Calculations on Sb4SeS3I4 in Pm with PBE+D3(BJ) yield a mixing enthalpy with respect to Pnma SbSeI and Pnma SbSI of 1.837 meV atom⁻¹.